Calculated properties

Calculations on hexagonal diamond elemental silicon (space group P6$_3$/mmc) with WC yield an energy difference ΔE relative to the diamond-type (A4) structure of 9.61 meV atom⁻¹.